Calculated properties

DFT (LDA) predicts that the (100) facet of intermetallic SrMg2AuGa [I4mm] (4.4 Å thin film) has an electronic density of states near the Fermi level (within about 0.2 eV) of 0.649 states/eV per atom.
DFT (r2SCAN) gives intermetallic WCr8 [I4/mmm] an electronic density of states near the Fermi level (within about 0.2 eV) of 0.576 states/eV per atom.
hybrid DFT (HSE06) predicts that the (0001) facet of intermetallic Pt2Ag [P-3m1] (14.0 Å thin film) has an electronic density of states near the Fermi level (within about 0.2 eV) of 0.577 states/eV per atom.
SOGGA predicts that the (110) facet of intermetallic CaPtZn3 [Cmcm] (20.5 Å thin film) has an electronic density of states near the Fermi level (within about 0.2 eV) of 0.396 states/eV per atom.
r2SCAN+SOC predicts that the (100) facet of Zr3Ta2C5 (zirconium tantalum carbide) [C2/m] (9.3 Å thin film) has an electronic density of states near the Fermi level (within about 0.2 eV) of 0.496 states/eV per atom.
DFT (r2SCAN) gives BaMnRuP2 (barium manganese ruthenium phosphide) [I-4m2] an electronic density of states near the Fermi level (within about 0.2 eV) of 0.427 states/eV per atom, a spin polarisation of the electronic states near the Fermi level of -25.64 % and a largest local magnetic moment (spin contribution) of 2.666 Bohr magnetons.
DFT-PBEsol predicts that the (010) surface of NiTi [Pnma] (4.1 Å film) has an electronic density of states near the Fermi level (within about 0.2 eV) of 1.104 states/eV per atom.
DFT (r2SCAN) predicts that ScTe3 (scandium telluride) [Cmcm] has an electronic density of states near the Fermi level (within about 0.2 eV) of 0.219 states/eV per atom.
DFT (r2SCAN) predicts that Y2NiP [Amm2] has an electronic density of states near the Fermi level (within about 0.2 eV) of 0.687 states/eV per atom and an average Fermi velocity of 2.645 10⁵ m/s.
HSEsol gives the (110) facet of intermetallic HfZrAuAg [P4mm] (12.2 Å thin film) an electronic density of states near the Fermi level (within about 0.2 eV) of 0.477 states/eV per atom.
hybrid DFT (HSE06) gives intermetallic Ni3Sn4 [R-3m] an electronic density of states near the Fermi level (within about 0.2 eV) of 0.288 states/eV per atom.
TM predicts that the (11-20) facet of IrB3 (iridium boride) [P6_3/mmc] (5.8 Å thin film) (remark: doubtful) has an electronic density of states near the Fermi level (within about 0.2 eV) of 0.342 states/eV per atom.